We ran PBEsol on Ga substituting for C (site 2 of 2) in Si7C (space group Cm) (1 in 4) (remark: doubtful: it relaxed to a cell whose proportions differ from the given one's by over 8%) and found that its density of states within about 0.4 eV of the Fermi level is 0.146 states/eV per atom.

When Co2Pt2Cu(010) (space group Imm2, orthorhombic) (7.2 Å film) is calculated with HISS, the work function is 4.84 eV.

We ran HSE06 on Na substituting for Pt (site 3 of 3) in Pt3Al (space group P4/mbm) (4.17% Na) and found that its density of states within about 0.4 eV of the Fermi level is 0.374 states/eV per atom.

When TaNi4Ga(010) (space group C2/m, monoclinic) (11.7 Å film) is calculated with MACE-MPA-0 (machine-learned potential), the surface energy is 2.29 J/m².

When a (001) film of Lu2ZrO5 (about 11 Å thick (on the ordered crystal's own axes), with La for the outermost Lu) is calculated with PBEsol, the computed band gap is 2.31 eV.

We ran HSE06 on the (10-11) surface of CaMg6Zn6 (space group P6/mmm) (8.4 Å film) and found that its computed band gap is 0.00 eV.

When Pb3SnSSe3 (space group Amm2, orthorhombic) is calculated with vdW-DF-C09, the computed gap between filled and empty levels is 0.092 eV.

When orthorhombic BiMnO3 is calculated with r2SCAN+rVV10, the net magnetic moment is 0.80 μB per atom. When BiMnO3 (perovskite) is measured, the saturation moment per atom is 0.72 μB.

When KNa2VSe4(100) (space group I-42m, tetragonal) (3.7 Å film) is calculated with r2SCAN, the surface energy is 0.27 J/m².

We ran PBEsol on the (10-10) surface of V2Fe (space group P-3m1) (14.0 Å film) and found that its density of states within about 0.2 eV of the Fermi level is 0.902 states/eV per atom.

When Fe4Pt5Ni4 (space group I4/m, tetragonal) is calculated with PET-OMat-S (machine-learned potential) (remark: without LO-TO splitting), the highest zone-center phonon frequency is 264 cm⁻¹.

We ran r2SCAN on the point defect As_Se (8-fold site) in CmSe2 (space group P4/nmm, tetragonal) (1 in 16) and found that its substitution energy is 0.03 eV.

We ran PBEsol on Ir2ZnGa (space group P4/mmm, tetragonal) (remark: without LO-TO splitting) and found that its highest zone-center phonon frequency is 253 cm⁻¹.

When the (010) surface of Hf2PtGe2 (space group C2/m) (4.0 Å film) is calculated with r2SCAN, the work function is 4.39 eV.

We ran MS-B86bl on VZn3Pt5 (space group Imm2, orthorhombic) (remark: doubtful: it includes the strain energy of another functional's geometry) and found that its energy of mixing from VZn8 and VPt8 in the I4/mmm structure is -231.5 meV/atom.

We ran LDA on ZrCd(110) (space group P4/nmm, tetragonal) (6.5 Å film) and found that its work function is 3.95 eV.

When Y3AsS2 (space group Immm, orthorhombic) is calculated with SevenNet-l3i5 (machine-learned potential), the lowest optical phonon at the zone centre (negative if imaginary) is 75.31 cm⁻¹.

We ran PET-OMat-S (machine-learned potential) on the point defect V_Nb^× (next to 4 Ge, 2 Nb, 4 Si and 2 Ti) in Ti4Nb4Si5Ge3 (space group Pm, monoclinic) (32-atom cell, from the pure elements) and found that its formation energy is 1.38 eV.

We ran r2SCAN on the point defect Ga_Al (next to 4 Al, 4 Nb and 4 Ti) in Ti3NbMoAl3 (space group P4mm, tetragonal) (1 in 12) and found that its lattice constant a is 3.848 Å, its lattice constant c is 8.757 Å, its mean distance from the doped site to its 12 nearest neighbours is 2.903 Å and its change in volume per atom is -0.124 %.

We ran rev-vdW-DF2 on Ti2RhSi2 (space group P4/mbm) and found that its density of states within about 0.4 eV of the Fermi level is 0.586 states/eV per atom.

We ran PBEsol on Ti4Nb3 (space group I4/mmm, tetragonal) and found that its lowest optical phonon at the zone centre (negative if imaginary) is 56.22 cm⁻¹.

When Ir3Co5Ni2 (space group P3m1, trigonal) is calculated with PBEsol, the density of states within about 0.4 eV of the Fermi level is 1.210 states/eV per atom, the spin polarisation near the Fermi level is -28.41 % and the largest spin moment on one atom is 1.708 μB.

When the point defect Te_I in Rb2N3I (space group P4/mbm, tetragonal) (1 in 8) is calculated with r2SCAN+D3(BJ)-ATM, the net spin moment of the cell is 1 μB and the largest spin moment on one atom is 0.763 μB.

We ran SevenNet-0 (machine-learned potential) on Zr4AsSeS4 (space group Cm, monoclinic) and found that its bulk modulus is 58 GPa.

We ran r2SCAN on BaPd2SnSb (space group P4/nmm) and found that its density of states within about 0.4 eV of the Fermi level is 0.505 states/eV per atom.

We ran r2SCAN+D4 on BeZnS2(010) (space group Cm, monoclinic) (7.2 Å film) and found that its computed smallest direct gap is 3.918 eV.

We ran r2SCAN on the point defect Cd_In in BaInO3 (space group Pm-3m, cubic) (1 in 7) and found that its density of states within about 0.4 eV of the Fermi level is 0.820 states/eV per atom.

We ran PBEsol on the (111) surface of CrRh3 (space group Pm-3m) (4.3 Å film) (remark: doubtful) and found that its net magnetic moment is 0.36 μB per atom.

When Hf3TaS2Te5Se (space group Pm, monoclinic) is calculated with LDA, the density of states within about 0.4 eV of the Fermi level is 0.409 states/eV per atom.

We ran PBEsol on KRbSn2S3 (space group R-3m) and found that its formation energy is -0.72 eV per atom.

We ran BEEF-vdW on Pd substituting for Ru in RuO2 (space group Pa-3) (1 in 8) (remark: doubtful: it includes the strain energy of another functional's geometry) and found that its substitution energy is 1.75 eV.

We ran PBEsol on the point defect Na_Mg (site 2 of 2) in MgBiO3 (space group R3, rhombohedral) (1 in 8) and found that its computed widest gap near the Fermi level is 0.566 eV and its computed gap between filled and empty levels is 0.127 eV.